DFT results

formula & case & functional & remark & final translational energy E_f of scattered Xe [eV] & reflected Xe energy as a percentage of its incident energy [%] & Xe reflection angle (from the surface normal) [°] & angle between the incoming and outgoing velocity vectors of the reflected xenon [°] \\
\hline
bare (111) face of Pt & one impact of a neutral 14.3 eV Xe atom, angle to normal: 45°, impact parameters: 0.97 Å and 1.34 Å (two top-layer Pt atoms), slab temperature: 0 K & r²SCAN molecular dynamics & not checked against measurements; one trajectory, not a mean & 6.96 & 48.7 & 55 & 83 \\